Simulation summary

Calculations on GaNi2Al [Fm-3m] with PBE yield an a-axis lattice constant of 5.811 Å. With PBEsol, we obtain for a Cl_O center (site 3 of 4) in orthorhombic ordered Mg0.75Zn0.25O [Pmm2, #25] (on 1 of 16 sublattice sites) an a-axis lattice constant of 3.551 Å, a cell length b of 4.326 Å, a unit-cell edge length c of 6.125 Å, a doped-site bond distance d_avg, averaged over the 5 nearest neighbours of 2.380 Å and a volume change per atom of 5.718 %. With PBEsol, we obtain for Ga3PAs2 [Cm] an a-axis lattice constant of 20.52 Å, a cell length b of 3.950 Å and a unit-cell edge length c of 6.845 Å. Calculations on monoclinic NbSnS4 (niobium tin sulfide) [P2/m, #10] with PBE+D3(BJ) yield an a-axis lattice constant of 5.590 Å, a cell length b of 3.507 Å, a unit-cell edge length c of 6.442 Å, a calculated density of 4.468 g/cm3, a nearest-neighbor distance averaged over all atoms of 2.491 Å and a β angle of the conventional unit cell of 90.66 degrees. With LDA, we obtain for a Si_N center (site 1 of 4) in trigonal ordered Ga0.75Al0.25N [P3m1, #156] (on 1 of 16 sublattice sites) an a-axis lattice constant of 3.183 Å, a unit-cell edge length c of 10.46 Å, a doped-site bond distance d_avg, averaged over the 4 nearest neighbours of 2.221 Å and a volume change per atom of 5.322 %. Calculations on orthorhombic BaSrTi2O6 (barium strontium titanium oxide) [Amm2, #38] with PBEsol yield an a-axis lattice constant of 3.928 Å, a cell length b of 7.867 Å and a unit-cell edge length c of 7.971 Å. Calculations on a N_C center (next to 6 V) in trigonal MnVCS [P3m1, #156] (12.5% N-doped) with PBEsol yield an a-axis lattice constant of 2.914 Å, a unit-cell edge length c of 11.29 Å, a doped-site bond distance d_avg, averaged over the 6 nearest neighbours of 2.112 Å and a volume change per atom of -0.388 %. Calculations on Cl substituting for O (site 3 of 8) in Hf2TiVO8 [Pm] (1 in 16) with PBEsol yield an a-axis lattice constant of 6.225 Å, a cell length b of 3.859 Å, a unit-cell edge length c of 9.024 Å, an avg. dopant–NN distance of 2.480 Å and a volume change per atom of -1.187 %. With PBEsol, we obtain for Sb substituting for Te (site 4 of 5) in Zn6SeTe5 [P3m1] (6.67% Sb) an a-axis lattice constant of 4.218 Å, a unit-cell edge length c of 21.00 Å, a doped-site bond distance d_avg, averaged over the 4 nearest neighbours of 2.567 Å and a volume change per atom of -0.267 %. Calculations on monoclinic ordered In0.8Ga0.2Sb [Cm, #8] with PBEsol yield an a-axis lattice constant of 7.888 Å, a cell length b of 4.554 Å and a unit-cell edge length c of 18.79 Å. Calculations on monoclinic ordered InSe0.5S0.5 [Pm, #6] with r2SCAN+D3(BJ) yield an a-axis lattice constant of 6.829 Å, a cell length b of 3.949 Å and a unit-cell edge length c of 8.634 Å. With PBE, we obtain for a Ga_Ge center in tetragonal WMoGeSi3 [P4mm, #99] (on 1 of 4 sublattice sites) an a-axis lattice constant of 3.247 Å, a unit-cell edge length c of 8.013 Å, a doped-site bond distance d_avg, averaged over the 10 nearest neighbours of 2.688 Å and a volume change per atom of 0.018 %.